Q: What does r²SCAN+rVV10 give for the reaction Al-O + HBr → Al-Br + H-O of one molecule with one Al-O bond in Al$_2$SiO$_5$ with an amorphous structure (in the product state for one representative 1.81 Å Al–O bond, attacked Al initially coordinated by 4 O, leaving O by 3 Al at 110° and 115° to that bond) (remark: a learned potential made the glass; other bonds change too; the attacked bond doesn't fully break; the search may have missed a lower form)?
A: The Bader charge on the attacked Al atom is 2.50 e, the Bader charge on the leaving O atom is -1.55 e, the atoms-in-molecules (AIM) net charge of the molecule's bromine is -0.76 e and the Bader charge of the transferred hydrogen is 0.68 e.

Task: estimate the r²SCAN+rVV10 result for the reaction Al-O + H2S → Al-SH + H-O of one molecule with one Al-O bond in LaAlO$_3$ with an amorphous structure (at one 1.73 Å bond picked for a low transition state, with the attacked Al bonded to 4 O, and the leaving O to 2 Al and 1 La at angles of 114° and 138° to the bond, before the molecule comes) (remark: a learned potential made the glass).
Answer: Bader charge on the attacked Al atom 2.48 e and Bader charge on the leaving O atom -1.62 e

Q: What does r²SCAN+rVV10 give for the reaction Al-N + HCl → Al-Cl + H-N of one molecule with one Al-N bond in Al$_3$O$_3$N with an amorphous structure (at one 1.97 Å bond picked as typical, with the attacked Al bonded to 3 O and 2 N, and the leaving N to 4 Al at angles of 88°, 98° and 124° to the bond, before the molecule comes) (remark: a learned potential made the glass)?
A: The Bader charge on the attacked Al atom is 2.47 e and the Bader charge on the leaving N atom is -2.37 e.